Q: What does PBE+U give for Cu3ZnV8O16 (space group C2)?
A: The calculated band gap on the k-point mesh, which may exceed the true gap (0 if below 0.1 eV) is 0.00 eV.

Task: estimate the r2SCAN result for NiTi2P2O10 (space group P21/c).
Answer: calculated band gap on the k-point mesh, which may exceed the true gap (0 if below 0.1 eV) 2.79 eV

Q: What does PBE give for Ca5Co2Cd (space group I4/mcm)?
A: The calculated band gap on the k-point mesh, which may exceed the true gap (0 if below 0.1 eV) is 0.00 eV.

Q: What does r2SCAN give for Cs3TbV2O8 (space group P21/m) (remark: 4f levels left out)?
A: The calculated band gap on the k-point mesh, which may exceed the true gap (0 if below 0.1 eV) is 3.51 eV.

Q: What does r2SCAN give for MgVF5 (space group C2/c)?
A: The calculated band gap on the k-point mesh, which may exceed the true gap (0 if below 0.1 eV) is 0.99 eV.

Q: What does PBE+U give for Rb4Ni2O5 (space group P21/c)?
A: The calculated band gap on the k-point mesh, which may exceed the true gap (0 if below 0.1 eV) is 1.69 eV.

Q: What does r2SCAN give for Li3Cr3FeO8 (space group P-1)?
A: The calculated band gap on the k-point mesh, which may exceed the true gap (0 if below 0.1 eV) is 0.00 eV.

Q: What does PBE+U give for Rb3Cr2O2F7 (space group C2/c)?
A: The calculated band gap on the k-point mesh, which may exceed the true gap (0 if below 0.1 eV) is 1.12 eV.

Q: What does PBE give for Sc2MnIr5B2 (space group P4/mbm)?
A: The calculated band gap on the k-point mesh, which may exceed the true gap (0 if below 0.1 eV) is 0.00 eV.

Task: estimate the PBE result for Tm2CrC2 (space group Pnma) (remark: 4f levels left out).
Answer: calculated band gap on the k-point mesh, which may exceed the true gap (0 if below 0.1 eV) 0.00 eV

Q: What does PBE+U give for CsCrSn3O8 (space group Cm)?
A: The calculated band gap on the k-point mesh, which may exceed the true gap (0 if below 0.1 eV) is 1.44 eV.

Task: estimate the PBE+U result for Li4Mn5Fe3O16 (space group Cm).
Answer: calculated band gap on the k-point mesh, which may exceed the true gap (0 if below 0.1 eV) 0.42 eV

Task: estimate the PBE result for Cr12Mn11B6 (space group Fm-3m).
Answer: calculated band gap on the k-point mesh, which may exceed the true gap (0 if below 0.1 eV) 0.00 eV

Q: What does r2SCAN give for Mn3Ni4AgO12 (space group R-3)?
A: The calculated band gap on the k-point mesh, which may exceed the true gap (0 if below 0.1 eV) is 0.00 eV.

Task: estimate the r2SCAN result for Zn2Cr2SiO7 (space group P-421m).
Answer: calculated band gap on the k-point mesh, which may exceed the true gap (0 if below 0.1 eV) 1.73 eV

Task: estimate the PBE+U result for Tl4HgVO5 (space group Cmcm).
Answer: calculated band gap on the k-point mesh, which may exceed the true gap (0 if below 0.1 eV) 0.72 eV

Q: What does PBE give for Ho2Mn5Rh6Co6 (space group R3m) (remark: 4f levels left out)?
A: The calculated band gap on the k-point mesh, which may exceed the true gap (0 if below 0.1 eV) is 0.00 eV.

Task: estimate the PBE result for Ca5Mn2Bi6 (space group Pbam).
Answer: calculated band gap on the k-point mesh, which may exceed the true gap (0 if below 0.1 eV) 0.00 eV

Q: What does PBE+U give for RbFeGe3O8 (space group C2)?
A: The calculated band gap on the k-point mesh, which may exceed the true gap (0 if below 0.1 eV) is 2.95 eV.

Task: estimate the PBE result for Mo9NiSi6 (space group I-42m).
Answer: calculated band gap on the k-point mesh, which may exceed the true gap (0 if below 0.1 eV) 0.00 eV

Task: estimate the PBE result for HfNi3B4 (space group P63/m).
Answer: calculated band gap on the k-point mesh, which may exceed the true gap (0 if below 0.1 eV) 0.00 eV

Task: estimate the PBE+U result for RbLi2MnO3 (space group Pmmn).
Answer: calculated band gap on the k-point mesh, which may exceed the true gap (0 if below 0.1 eV) 1.09 eV

Q: What does PBE+U give for Ba3VMn2O9 (space group R-3m)?
A: The calculated band gap on the k-point mesh, which may exceed the true gap (0 if below 0.1 eV) is 0.00 eV.

Q: What does r2SCAN give for CsFeZn3F9 (space group P-6c2)?
A: The calculated band gap on the k-point mesh, which may exceed the true gap (0 if below 0.1 eV) is 0.15 eV.